First-principles data

amorphous InGaZnO4 with 6.9 OH per nm², surface Ga atom (bonded to 4 O, and to S of the adsorbate; 2.4 Å below the adsorbate-free surface's top heavy atom) beside intact adsorbed EtSH, coverage 0.86 per nm²
functional: r2SCAN ΔSCF on r2SCAN+rVV10 geometries
remark: its lab check passed, but had no case like this; one small patch, and a learned potential made the glass; the surface is metastable, as it has a lower form; its calibration, in a metal, may not carry over
core-level Ga 2p3/2 binding energy (from the vacuum level of the adsorbate-free surface, calibrated to one measured line): 1122.18 eV